ZnCl2 (zinc(II) chloride) [I-42d, No. 122]
functional: HSE06@PBE
calculated Eg: 5.56 eV

sodium lanthanum lutetium sulfide (Na2LaLuS4) [C2/m, No. 12]
functional: HSE06
calculated Eg: 3.35 eV

BaPbHfZrO6 [Pmmm, No. 47]
functional: mBJ
calculated Eg: 4.48 eV

Mg-Cu-Au-Sn compound Mg2CuAuSn2 [P-4m2, No. 115]
functional: PBE
calculated Eg: 0.00 eV